{"formula": "the aqueous equilibrium [TaO(C2H4NO2)(OH)3]⁻ + C2H5NO2 ⇌ [TaO(C2H4NO2)2(OH)2]⁻ + H2O", "case": "ligand, in any protonation state: glycinate", "xc": "ωB97M-V/SMD//B3LYP-D4 with 12 explicit outer waters plus a DLPNO-CCSD(T) correction found without them", "remark": "not checked against measurements, and ωB97M-V/SMD's mean absolute error on binding constants is 2.5 log units", "log10 of the equilibrium constant at 25 °C": 1.8}
{"formula": "aqueous speciation reaction [Pt(OH)₄(H₂O)₂] + C₅H₈O₂ = [Pt(C₅H₇O₂)(OH)₃(H₂O)₂] + H₂O", "case": "ligand, in any protonation state: acetylacetonate", "xc": "ωB97M-V/SMD//B3LYP-D4 with 12 explicit outer waters", "remark": "not checked against measurements, and ωB97M-V/SMD's mean absolute error on binding constants is 2.5 log units", "log10 of the equilibrium constant at 25 °C": 8.8, "standard Gibbs energy of reaction at 25 °C [kJ/mol]": -50.0}
{"formula": "the aqueous equilibrium [Sn(OH)6]²⁻ + C2H5NO2 ⇌ [Sn(C2H4NO2)(OH)5]²⁻ + H2O", "case": "ligand, in any protonation state: glycinate", "xc": "PBE0-D3(BJ)/SMD//B3LYP-D4 with no outer waters", "remark": "not checked against measurements, and ωB97M-V/SMD's mean absolute error on binding constants is 9.3 log units", "log10 of the equilibrium constant at 25 °C": 4.1}
{"formula": "aqueous speciation reaction [Sn(H₂PO₄)(OH)₃(H₂O)₂] + H₃PO₄ = [Sn(H₂PO₄)₂(OH)₂(H₂O)₂] + H₂O", "case": "ligand, in any protonation state: phosphate", "xc": "ωB97M-V/SMD//B3LYP-D4 with no outer waters", "remark": "not checked against measurements, and ωB97M-V/SMD's mean absolute error on binding constants is 9.3 log units", "log10 of the equilibrium constant at 25 °C": 8.4, "standard Gibbs energy of reaction at 25 °C [kJ/mol]": -48.1}
{"formula": "the aqueous equilibrium [Hf(OH)4(H2O)2] + C6H6O3 ⇌ [Hf(C6H5O3)(OH)3(H2O)] + 2 H2O", "case": "ligand, in any protonation state: maltolate", "xc": "ωB97M-V/SMD//B3LYP-D4 with no outer waters", "remark": "not checked against measurements, and ωB97M-V/SMD's mean absolute error on binding constants is 9.3 log units", "log10 of the equilibrium constant at 25 °C": 8.9, "standard Gibbs energy of reaction at 25 °C [kJ/mol]": -50.5}
{"formula": "aqueous ligand exchange reaction [Hf(OH)₆]²⁻ + C₂H₆O₂ → [Hf(C₂H₅O₂)(OH)₅]²⁻ + H₂O", "case": "ligand, in any protonation state: ethylene glycol", "xc": "r²SCAN-D4/SMD//B3LYP-D4 with no outer waters", "remark": "not checked against measurements, and ωB97M-V/SMD's mean absolute error on binding constants is 9.3 log units", "log10 of the equilibrium constant at 25 °C": 1.6}
{"formula": "the aqueous equilibrium [TaO(OH)3(H2O)2] + C6H9NO6 ⇌ [Ta(C6H6NO6)(OH)2(H2O)] + 3 H2O", "case": "ligand, in any protonation state: nitrilotriacetate", "xc": "PBE0-D3(BJ)/SMD//B3LYP-D4 with 12 explicit outer waters", "remark": "not checked against measurements, and ωB97M-V/SMD's mean absolute error on binding constants is 2.5 log units; a structure keeps a stray imaginary mode", "log10 of the equilibrium constant at 25 °C": 11.5}
{"formula": "aqueous-phase complexation reaction TaO(OH)₃(H₂O)₂ + C₇H₆O₃ ⇌ Ta(C₇H₄O₃)(OH)₃(H₂O) + 2 H₂O", "case": "ligand, in any protonation state: salicylate", "xc": "ωB97M-V/C-PCM//B3LYP-D4 with no outer waters", "remark": "not checked against measurements, and ωB97M-V/SMD's mean absolute error on binding constants is 9.3 log units", "log10 of the equilibrium constant at 25 °C": 9.4}
{"formula": "aqueous speciation reaction [Ru(OH)₄(H₂O)₂] + C₂H₄O₂ = [Ru(C₂H₃O₂)(OH)₃(H₂O)₂] + H₂O", "case": "ligand, in any protonation state: acetate", "xc": "ωB97M-V/SMD//B3LYP-D4 with 12 explicit outer waters", "remark": "not checked against measurements, and ωB97M-V/SMD's mean absolute error on binding constants is 2.5 log units", "log10 of the equilibrium constant at 25 °C": 2.5, "standard Gibbs energy of reaction at 25 °C [kJ/mol]": -14.0}
{"formula": "aqueous-phase complexation reaction Zr(C₅H₇O₂)(OH)₃(H₂O) + C₅H₈O₂ ⇌ Zr(C₅H₇O₂)₂(OH)₂ + 2 H₂O", "case": "ligand, in any protonation state: acetylacetonate", "xc": "r²SCAN-D4/SMD//B3LYP-D4 with no outer waters", "remark": "not checked against measurements, and ωB97M-V/SMD's mean absolute error on binding constants is 9.3 log units", "log10 of the equilibrium constant at 25 °C": 7.5}
{"formula": "aqueous speciation reaction [TeO(OH)₂(H₂O)] + H₂O₂ = [Te(HO₂)(OH)₃] + H₂O", "case": "ligand, in any protonation state: peroxide", "xc": "ωB97M-V/C-PCM//B3LYP-D4 with no outer waters", "remark": "not checked against measurements, and ωB97M-V/SMD's mean absolute error on binding constants is 9.3 log units", "log10 of the equilibrium constant at 25 °C": 0.2}
{"formula": "the aqueous equilibrium [Hf(OH)6]²⁻ + C9H7NO ⇌ [Hf(C9H6NO)(OH)5]²⁻ + H2O", "case": "ligand, in any protonation state: 8-hydroxyquinolinate", "xc": "PBE0-D3(BJ)/SMD//B3LYP-D4 with no outer waters", "remark": "not checked against measurements, and ωB97M-V/SMD's mean absolute error on binding constants is 9.3 log units", "log10 of the equilibrium constant at 25 °C": 1.5}
{"formula": "aqueous complexation reaction [Hf(OH)₆]²⁻ + C₄H₆O₅ = [Hf(C₄H₃O₅)(OH)₃]²⁻ + 3 H₂O", "case": "ligand, in any protonation state: L-malate", "xc": "DLPNO-CCSD(T)/CBS//B3LYP-D4 plus ωB97M-V/SMD solvation with no outer waters", "remark": "not checked against measurements, and ωB97M-V/SMD's mean absolute error on binding constants is 9.3 log units", "log10 of the equilibrium constant at 25 °C": 25.3}
{"formula": "aqueous-phase association [ReO₃(OH)(H₂O)] + H₃PO₄ ⇌ [ReO₃(H₂PO₄)(H₂O)₂]", "case": "ligand, in any protonation state: phosphate", "xc": "ωB97M-V/C-PCM//B3LYP-D4 with no outer waters", "remark": "not checked against measurements, and ωB97M-V/SMD's mean absolute error on binding constants is 9.3 log units", "log10 of the equilibrium constant at 25 °C": -0.4}
{"formula": "the aqueous equilibrium [Sn(C2O4)(OH)2(H2O)2] + C2H2O4 ⇌ [Sn(C2O4)2(H2O)2] + 2 H2O", "case": "ligand, in any protonation state: oxalate", "xc": "ωB97M-V/SMD//B3LYP-D4 with 12 explicit outer waters", "remark": "not checked against measurements, and ωB97M-V/SMD's mean absolute error on binding constants is 2.5 log units", "log10 of the equilibrium constant at 25 °C": 4.0, "standard Gibbs energy of reaction at 25 °C [kJ/mol]": -22.7}
{"formula": "aqueous [WO₂(C₆H₄O₂)(OH)(H₂O)]⁻ + C₆H₆O₂ ⇌ [WO(C₆H₄O₂)₂(OH)]⁻ + 2 H₂O", "case": "ligand, in any protonation state: catecholate", "xc": "ωB97M-V/SMD//B3LYP-D4 with no outer waters", "remark": "not checked against measurements, and ωB97M-V/SMD's mean absolute error on binding constants is 9.3 log units", "log10 of the equilibrium constant at 25 °C": 1.2, "standard Gibbs energy of reaction at 25 °C [kJ/mol]": -6.9}
{"formula": "the aqueous equilibrium [Pt(OH)4(H2O)2] + C3H4N2 ⇌ [Pt(C3H4N2)(OH)4(H2O)] + H2O", "case": "ligand, in any protonation state: imidazole", "xc": "ωB97M-V/SMD//B3LYP-D4 with no outer waters", "remark": "not checked against measurements, and ωB97M-V/SMD's mean absolute error on binding constants is 9.3 log units", "log10 of the equilibrium constant at 25 °C": 11.6, "standard Gibbs energy of reaction at 25 °C [kJ/mol]": -66.1}
{"formula": "aqueous equilibrium [Sb(OH)3] + Br⁻ + H⁺ ⇌ [SbBr(OH)2(H2O)]", "xc": "r²SCAN-D4/SMD//B3LYP-D4 with no outer waters and a literature proton hydration energy", "remark": "not checked against measurements, and ωB97M-V/SMD's mean absolute error on binding constants is 9.3 log units", "log10 of the equilibrium constant at 25 °C": 5.2}
{"formula": "the aqueous equilibrium [As(C2H3O2)(OH)2] + C2H4O2 ⇌ [As(C2H3O2)2(OH)] + H2O", "case": "ligand, in any protonation state: acetate", "xc": "DLPNO-CCSD(T)/CBS//B3LYP-D4 plus ωB97M-V/SMD solvation with no outer waters", "remark": "not checked against measurements, and ωB97M-V/SMD's mean absolute error on binding constants is 9.3 log units", "log10 of the equilibrium constant at 25 °C": -3.2}
{"formula": "exchange reaction H₄SiO₄ + [Ge(H₃SiO₄)(OH)₄]⁻ ⇌ H₂O + [Ge(H₃SiO₄)₂(OH)₃]⁻ in aq. solution", "case": "ligand, in any protonation state: silicate", "xc": "LC-ωPBE-D3(BJ)/SMD//B3LYP-D4 with no outer waters", "remark": "not checked against measurements, and ωB97M-V/SMD's mean absolute error on binding constants is 9.3 log units", "log10 of the equilibrium constant at 25 °C": 1.4}
{"formula": "[Hf(H₃SiO₄)(OH)(H₂O)₅]²⁺ + H₄SiO₄ = [Hf(H₃SiO₄)₂(H₂O)₆]²⁺ (aqueous)", "case": "ligand, in any protonation state: silicate", "xc": "ωB97M-V/SMD//B3LYP-D4 with 12 explicit outer waters", "remark": "not checked against measurements, and ωB97M-V/SMD's mean absolute error on binding constants is 2.5 log units", "log10 of the equilibrium constant at 25 °C": 3.3, "standard Gibbs energy of reaction at 25 °C [kJ/mol]": -18.8}
{"formula": "the aqueous equilibrium [As(C2H4NO2)(OH)2] + C2H5NO2 ⇌ [As(C2H4NO2)2(OH)] + H2O", "case": "ligand, in any protonation state: glycinate", "xc": "PBE0-D3(BJ)/SMD//B3LYP-D4 with no outer waters", "remark": "not checked against measurements, and ωB97M-V/SMD's mean absolute error on binding constants is 9.3 log units", "log10 of the equilibrium constant at 25 °C": -3.1}
{"formula": "the aqueous equilibrium [Hf(C2O4)2(OH)2(H2O)]²⁻ + C2H2O4 ⇌ [Hf(C2O4)3(H2O)2]²⁻ + H2O", "case": "ligand, in any protonation state: oxalate", "xc": "ωB97M-V/SMD//B3LYP-D4 with no outer waters", "remark": "not checked against measurements, and ωB97M-V/SMD's mean absolute error on binding constants is 9.3 log units", "log10 of the equilibrium constant at 25 °C": 14.5, "standard Gibbs energy of reaction at 25 °C [kJ/mol]": -82.7}
{"formula": "aqueous ligand exchange reaction [WO₄]²⁻ + C₄H₆O₅ → [WO₂(C₄H₃O₅)(OH)]²⁻ + H₂O", "case": "ligand, in any protonation state: L-malate", "xc": "LC-ωPBE-D3(BJ)/SMD//B3LYP-D4 with no outer waters", "remark": "not checked against measurements, and ωB97M-V/SMD's mean absolute error on binding constants is 9.3 log units", "log10 of the equilibrium constant at 25 °C": 15.8}
{"formula": "the aqueous equilibrium [Zr(OH)4(H2O)2] + C6H9NO6 ⇌ [Zr(C6H6NO6)(OH)(H2O)3] + 2 H2O", "case": "ligand, in any protonation state: nitrilotriacetate", "xc": "r²SCAN-D4/SMD//B3LYP-D4 with no outer waters", "remark": "not checked against measurements, and ωB97M-V/SMD's mean absolute error on binding constants is 9.3 log units", "log10 of the equilibrium constant at 25 °C": 20.3}
{"formula": "aqueous speciation reaction [TeO(OH)₂(H₂O)] + C₃H₄O₄ = [Te(C₃H₃O₄)(OH)₃] + H₂O", "case": "ligand, in any protonation state: malonate", "xc": "r²SCAN-D4/SMD//B3LYP-D4 with no outer waters", "remark": "not checked against measurements, and ωB97M-V/SMD's mean absolute error on binding constants is 9.3 log units", "log10 of the equilibrium constant at 25 °C": 6.2}
{"formula": "the aqueous equilibrium [Ti(PO4)(OH)3(H2O)]²⁻ + H3PO4 ⇌ [Ti(HPO4)2(OH)2(H2O)]²⁻ + H2O", "case": "ligand, in any protonation state: phosphate", "xc": "r²SCAN-D4/SMD//B3LYP-D4 with no outer waters", "remark": "not checked against measurements, and ωB97M-V/SMD's mean absolute error on binding constants is 9.3 log units", "log10 of the equilibrium constant at 25 °C": 13.6}
{"formula": "aqueous-phase complexation reaction Hf(OH)₄(H₂O)₂ + C₆H₉N₃O₂ ⇌ Hf(C₆H₈N₃O₂)(OH)₃(H₂O) + 2 H₂O", "case": "ligand, in any protonation state: L-histidinate", "xc": "ωB97M-V/SMD//B3LYP-D4 with 12 explicit outer waters", "remark": "not checked against measurements, and ωB97M-V/SMD's mean absolute error on binding constants is 2.5 log units", "log10 of the equilibrium constant at 25 °C": 3.2, "standard Gibbs energy of reaction at 25 °C [kJ/mol]": -18.1}
{"formula": "the aqueous equilibrium [Ge(C2H3O2)(OH)4]⁻ + C2H4O2 ⇌ [Ge(C2H3O2)2(OH)3]⁻ + H2O", "case": "ligand, in any protonation state: acetate", "xc": "ωB97M-V/SMD//B3LYP-D4 with 12 explicit outer waters plus a DLPNO-CCSD(T) correction found without them", "remark": "not checked against measurements, and ωB97M-V/SMD's mean absolute error on binding constants is 2.5 log units", "log10 of the equilibrium constant at 25 °C": 0.9}